First-principles data

| compound | symmetry | method | result |
|---|---|---|---|
| hexagonal FeInO3 | - | r²SCAN+U | fraction of the positive contribution to thermal expansion canceled by modes with negative Grüneisen parameters at 300 K (r2SCAN+U) 0.00 %; average linear thermal expansion coefficient at 300 K from r2SCAN+U in the full quasi-harmonic approximation 6.0 ppm/K; highest linear CTE in any direction (r2SCAN+U, 300 K) 6.4 ppm/K; lowest principal coefficient of thermal expansion at 300 K from r2SCAN+U 4.7 ppm/K; thermal expansion coefficient along the axis of lowest expansion at 300 K (r2SCAN+U) 4.7 ppm/K |
| vanadium oxide (V25O32) | #1 | r²SCAN+U | fraction of the positive contribution to thermal expansion canceled by modes with negative Grüneisen parameters at 300 K (r2SCAN+U) 1 %; average linear thermal expansion coefficient at 300 K from r2SCAN+U in the full quasi-harmonic approximation 6.5 ppm/K |
| NiAsO3 | P1 | r²SCAN+U | fraction of the positive contribution to thermal expansion canceled by modes with negative Grüneisen parameters at 300 K (r2SCAN+U) 1 %; average linear thermal expansion coefficient at 300 K from r2SCAN+U in the full quasi-harmonic approximation 8.2 ppm/K; Eα² at 300 K (Young's modulus E, mean linear CTE α from r2SCAN+U) 7.8 J/(m³ K²) |